Calculated properties

MoIrGe2 (P21), -2.4% biaxial strain in the (001) plane by r2SCAN → maximum first-shell Mo–neighbour separation r_max 3.147 Å
W3Mo2 (Fmmm), -1% biaxial strain in the (001) plane by PBEsol → maximum first-shell Mo–neighbour separation r_max 2.729 Å, out-of-plane strain ε_⊥ for the (001) orientation 0.889 %
MoSeS (C2/m), (100) biaxial strain, ε = +2% by PBE+D3(BJ) → maximum first-shell Mo–neighbour separation r_max 2.545 Å, out-of-plane strain ε_⊥ for the (100) orientation -0.751 %
Mo5Nb2 (Fmmm), uniaxial [100] strain of -2% by PBEsol → maximum first-shell Mo–neighbour separation r_max 3.220 Å, average Poisson strain 0.542 %
MoW3Te8 (Pmm2) by rev-vdW-DF2 → maximum first-shell Mo–neighbour separation r_max 2.734 Å
TiMoCSn (Pmm2), 3 GPa by PBEsol → maximum first-shell Mo–neighbour separation r_max 1.961 Å, volume change -2.990 %
Mo3WTe8 (Imm2), uniaxial [100] strain of -1.5% by rev-vdW-DF2 → maximum first-shell Mo–neighbour separation r_max 2.737 Å, average Poisson strain 0.306 %
Mo3WN4 (Fmm2), uniaxial [010] strain of +1.6% by PBEsol → maximum first-shell Mo–neighbour separation r_max 2.206 Å, average Poisson strain -0.367 %
MoWSe4 (Pmmn), (010) biaxial strain, ε = -0.5% by PBE+D3(BJ) → maximum first-shell Mo–neighbour separation r_max 2.530 Å, out-of-plane strain ε_⊥ for the (010) orientation 0.204 %
TaMo3S8 (Imm2), +4.5% biaxial strain in the (010) plane by r2SCAN+D3(BJ) → maximum first-shell Mo–neighbour separation r_max 2.450 Å, out-of-plane strain ε_⊥ for the (010) orientation -1.324 %
Mo2SbS2 (P21/m), uniaxial [001] strain of -3% by PBE → maximum first-shell Mo–neighbour separation r_max 2.868 Å, average Poisson strain 0.760 %
MoW2O9 (Cmmm), (001) biaxial strain, ε = +1% by PBE → maximum first-shell Mo–neighbour separation r_max 1.928 Å, out-of-plane strain ε_⊥ for the (001) orientation -0.117 %
MoW3Se4Te4 (Pmm2), uniaxial [001] strain of +1% by PBE+D3(BJ) → maximum first-shell Mo–neighbour separation r_max 2.722 Å, average Poisson strain -0.197 %
Ti2MoIrSi4 (Pm), -3% biaxial strain in the (001) plane by PBE → maximum first-shell Mo–neighbour separation r_max 2.650 Å, out-of-plane strain ε_⊥ for the (001) orientation 4.402 %
Mo7W (P2/m), (100) biaxial strain, ε = +0.8% by PBE → maximum first-shell Mo–neighbour separation r_max 2.763 Å, out-of-plane strain ε_⊥ for the (100) orientation -0.733 %
Mo3WSe3S3Te2 (Pm), (001) biaxial strain, ε = +3% by PBE+D3(BJ) → maximum first-shell Mo–neighbour separation r_max 2.724 Å, out-of-plane strain ε_⊥ for the (001) orientation -1.199 %